DFT results

formula; symmetry; system; theory; remark; result; expt.
Fe3Si; Fm-3m; -3.6% uniaxial strain along [110], other dimensions held; r2SCAN+rVV10; -; net moment 1.55 μB/atom; unstrained Fe3Si (DO3, Fm-3m): saturation moment per atom = 1.2 μB (extrapolated to 0 K)
Mg4ZnO5; I4/m, #87; -; PET-MAD-S 1.6 (machine-learned potential); -; bulk modulus 162 GPa; -
Mg2Zr3TiO10; Cm, #8; -; DFT-PBEsol; -; energy of formation -3.22 eV/atom; -
MnOsAl; P4/nmm, #129; +2% uniaxial strain along [100], other dimensions held; DFT (r2SCAN); -; "mean distance to the nearest neighbour 2.513 Å; shortest distance from Al to its first shell of neighbours 2.511 Å; longest distance from Al to its first shell of neighbours 2.890 Å"; -
Na2Li2TiO4; C2/m; -; DFT (r2SCAN); -; mean distance from the Ti site to its 6 nearest neighbours 2.005 Å; -
Ba2GeSe4; Ama2; -; DFT (r2SCAN); -; static permittivity 11.2; -
Ba2SrCu3O6; C2/m, #12; +2.4% biaxial strain in the (100) plane; DFT (r2SCAN); -; "lattice constant a 9.153 Å; lattice constant b 5.719 Å; lattice constant c 6.842 Å; density 6.026 g/cm³; mean distance to the nearest neighbour 2.171 Å; shortest distance from O to its first shell of neighbours 1.998 Å"; -
pyrite-type SiP2; Pa-3; -; hybrid DFT (HSE06); -; theoretical band gap 0.00 eV; SiP2 (phase not stated): band gap = 2.0 eV
BaSrTe2; R3m, #160; -; PBEsol+D3(BJ); -; theoretical band gap 1.66 eV; -
Cu3AsSe4; I-42m, #121; -; PET-OMAD-S (machine-learned potential); without LO-TO splitting; top optical phonon 225 cm-1; -
Y6AsPSe4; C2/m, #12; -; DFT (r2SCAN); -; energy of formation -2.03 eV/atom; -
Hf2PdCu3; P4mm, #99; -; PET-OMAD-S (machine-learned potential); -; lowest optical phonon at the zone centre (negative if imaginary) 73.76 cm⁻¹; -